{"formula": "amorphous Al2O3 on amorphous InGaZnO4", "case": "Sn on Ga's site with added H (charge +2; 0.5 Å into the amorphous InGaZnO4 from the interface; nearest its centre are O at 0.9 Å, H at 1.2 Å and Sn at 1.3 Å) in a stack", "xc": "PBEsol on HSE06 geometries", "remark": "atoms' shifts narrowly missed their lab check; one small model of the interface; includes a wider rearrangement of the stack; atoms move off their sites", "initial-state contribution to the defect-induced Zn 2p binding-energy shift of an atom 3.5 Å from the defect's center [eV]": -0.10, "initial-state contribution to the defect-induced Ga 2p binding-energy shift of an atom 3.7 Å from the defect's center [eV]": -0.04, "initial-state contribution to the defect-induced Al 2p binding-energy shift of an atom 4.0 Å from the defect's center [eV]": -0.29, "initial-state contribution to the defect-induced Al 2p binding-energy shift of an atom 4.1 Å from the defect's center [eV]": 0.05, "initial-state contribution to the defect-induced O 1s binding-energy shift of an atom 4.3 Å from the defect's center [eV]": 0.82}